Ca2 Se4 Sn1 (Pbam, #55), (010) surface, thickness t = 11.7 Å by HSE06 => computed minimum direct band gap 1.517 eV
SnSi3 (Pmmn), (100) surface, 12.1 Å film, hydrogen-capped by HISS+SOC => computed minimum direct band gap 1.892 eV
I1 Sb1 Zn1 (Cmcm, #63), atomically thin sheet, layer count 1 by rVV10 => computed minimum direct band gap 0.557 eV
Cu2SnS3 (Cmc21), (100) surface, 11.4 Å film by HSE06 => computed minimum direct band gap 1.265 eV
ordered Cd0.6Hg0.4S0.8Se0.2 (I-4m2, #119), (100) surface, thickness t = 6.3 Å by HISS => computed minimum direct band gap 2.173 eV
Zr2TiSn2Se10 (C2/m) by HSE06+D3 => computed minimum direct band gap 1.141 eV
I4 Li1 Sc1 (C2/m, #12), atomically thin sheet, layer count 1 by HSE06+D3 => computed minimum direct band gap 2.666 eV
O1 S2 Y2 (P21/c, #14), (001) surface, thickness t = 13.4 Å by HSE06 => computed minimum direct band gap 3.641 eV
Pt1 S6 Sn2 (C2/m, #12), atomically thin sheet, layer count 1 by HSE12s => computed minimum direct band gap 2.852 eV
Ag1 Al1 Te2 (Pmn21, #31), (010) surface, thickness t = 8.8 Å by HSE06 => computed minimum direct band gap 1.321 eV [observed: bulk Ag1 Al1 Te2 (chalcopyrite, I-42d): band gap = 2.27 eV (300 K)]
Cs1 H2 N1, thin film exposing the (110) face, film thickness ~10 Å, plane indexed on the ordered lattice by r2SCAN => computed minimum direct band gap 2.274 eV
Hf3TiS2Se6 (C2), sheet, 1 layer by HSEsol => computed minimum direct band gap 0.908 eV
GaF3, (10-10) film, about 7 Å thick by HSE06 => computed minimum direct band gap 6.471 eV
As1 Ir1 Te1 (P213, #198), (001) surface, thickness t = 6.2 Å by HISS => computed minimum direct band gap 1.213 eV
F5 Rb2 Sb1 (Cmcm, #63) by HSE06 => computed minimum direct band gap 6.080 eV
La2 Se3 (P21/m, #11), (100) surface, thickness t = 8.2 Å by HSE06 => computed minimum direct band gap 2.251 eV [observed: bulk La2 Se3 (I-43d): band gap = 2.3 eV]